DFT results

formula, space group, system, method, volume per atom [Å^3/atom]
Rb1 Sb1 Te2, R3m, -, r²SCAN, 38
Hf2TiS2Se4, P-3m1, -, optPBE-vdW, 24
Al6 Fe5, Immm, biaxially strained by +0.5% in the (010) plane, EAM (force field), 15
Fe5 Hf1, F-43m, -, r²SCAN, 13